Calculated properties

[r2SCAN meta-GGA] NaLaSe2(11-20) surface [R-3m], t_film = 13.0 Å: surface energy = 0.74 J/m2
[PET-OMat-S (machine-learned potential)] Ti2NiAl(100) surface [I4/mmm], t_film = 10.3 Å: surface energy = 1.71 J/m2